the gas-phase reaction Y(MeCp)3 + HF → Y(MeCp)2F + MeCpH by ωB97M-V -> absolute wavenumber of the transition state's imaginary normal mode 810 cm-1, breaking F-H bond length in the transition state 1.123 angstrom, breaking Y-C bond length in the transition state 3.308 angstrom, length of the incipient C-H bond at the first-order saddle point 1.462 angstrom, length of the incipient Y-F bond at the first-order saddle point 2.272 angstrom
gas-phase reaction AsH2Me → AsH + CH4 by PBE0-D3(BJ) -> absolute wavenumber of the transition state's imaginary normal mode 386 cm-1, breaking As-H bond length in the transition state 1.658 angstrom, breaking As-C bond length in the transition state 2.321 angstrom, length of the incipient C-H bond at the first-order saddle point 1.275 angstrom